At the r2SCAN meta-GGA level, cubic MgTi2Ir (space group Fm-3m, No. 225) (cell parameters taken from MgSc2Ir) shows an average nearest-neighbor distance ⟨dNN⟩ of 2.887 Å and a mean distance between the titanium site and the 8 closest atoms of 2.887 Å.